| Crystal | Case | Method | Remark | Result |
|---|---|---|---|---|
| o-Hf0.5Zr0.5O2(100) on a-SiO2 | model's 21 Hf atoms bonded to seven O in the orthorhombic Hf0.5Zr0.5O2 in a stack | PBEsol on HSE06 geometries | atoms' shifts narrowly missed their lab check; one small model of the interface; the alloy is an ordered stand-in; the frozen core made Hf's shifts 21% too large in test molecules | mean initial-state Hf 4f binding-energy shift (relative to the mean line inside the orthorhombic Hf0.5Zr0.5O2) -0.04 eV; lowest initial-state Hf 4f binding-energy shift (relative to the mean line inside the orthorhombic Hf0.5Zr0.5O2) -0.25 eV; highest initial-state Hf 4f binding-energy shift (relative to the mean line inside the orthorhombic Hf0.5Zr0.5O2) 0.26 eV |
| amorphous In3GaZn2O8 with an amorphous HfO2 overlayer | model's 16 Hf atoms bonded to seven O in the amorphous HfO2 in a stack | PBEsol on HSE06 geometries | atoms' shifts narrowly missed their lab check; one small model of the interface; the frozen core made Hf's shifts 21% too large in test molecules | mean initial-state Hf 4f binding-energy shift (relative to the mean line inside the amorphous HfO2) 0.11 eV; lowest initial-state Hf 4f binding-energy shift (relative to the mean line inside the amorphous HfO2) -0.47 eV; highest initial-state Hf 4f binding-energy shift (relative to the mean line inside the amorphous HfO2) 0.44 eV |